PBE+D3 gives KMgBi (P4/nmm) (applied [100]–[001] shear of +2.25%) a lowest zone-center optical phonon frequency (negative if imaginary) of 52.42 cm⁻¹.
PBE predicts that VNbC2 (P-6m2) has a lowest zone-center optical phonon frequency (negative if imaginary) of 200.8 cm⁻¹.
PET-OMat-S (machine-learned potential) predicts that MgBe2P2 (P-3m1) has a lowest zone-center optical phonon frequency (negative if imaginary) of 159.6 cm⁻¹.
PET-OMat-S+D3(BJ) (machine-learned potential) gives MgI2 (magnesium diiodide) (R-3m) ((0001) in-plane biaxial strain of -1.5%) a lowest zone-center optical phonon frequency (negative if imaginary) of 66.65 cm⁻¹.
MACE-MPA-0 (machine-learned potential) gives Hf2ZrVN4 (Pmm2) a lowest zone-center optical phonon frequency (negative if imaginary) of 82.50 cm⁻¹.
PET-MAD-S 1.6 (machine-learned potential) predicts that SnSi2 (I-4m2) has a lowest zone-center optical phonon frequency (negative if imaginary) of 72.32 cm⁻¹.
PET-OMat-S (machine-learned potential) predicts that PtPd3CuAl3 (P4mm) has a lowest zone-center optical phonon frequency (negative if imaginary) of 63.64 cm⁻¹.
MACE-MPA-0 (machine-learned potential) gives Ca2PbHf3O9 (P4/mmm) a lowest zone-center optical phonon frequency (negative if imaginary) of -145.0 cm⁻¹.
PET-OMat-S (machine-learned potential) gives YScInN3 (P3m1) (applied [11-20]–[0001] shear of +2.4%) a lowest zone-center optical phonon frequency (negative if imaginary) of 93.23 cm⁻¹.
PBEsol predicts that Ba3NAs (Pm-3m) (remark: doubtful: two programs disagree under PBEsol) has a lowest zone-center optical phonon frequency (negative if imaginary) of -222.1 cm⁻¹.
PBEsol predicts that HfSiS (P4/nmm) has a lowest zone-center optical phonon frequency (negative if imaginary) of 99.97 cm⁻¹.
PET-OMAD-S (machine-learned potential) gives Sb2Ga2N3As (Cm) a lowest zone-center optical phonon frequency (negative if imaginary) of 60.79 cm⁻¹.
LDA gives AlPS4 (aluminium thiophosphate) (I222) (remark: doubtful: it relaxed to a cell whose proportions differ from the given one's by over 8%) a lowest zone-center optical phonon frequency (negative if imaginary) of 70.59 cm⁻¹.
SevenNet-0 (machine-learned potential) predicts that BaSrIrO4 (I4mm) has a lowest zone-center optical phonon frequency (negative if imaginary) of 70.63 cm⁻¹.
PBEsol gives CrP2 (P6/mmm) (remark: not the ground state) a lowest zone-center optical phonon frequency (negative if imaginary) of -189.3 cm⁻¹.
PBE gives δ2-molybdenum mononitride (uniaxially strained by -4.5% along [1-100]) a lowest zone-center optical phonon frequency (negative if imaginary) of 138.1 cm⁻¹.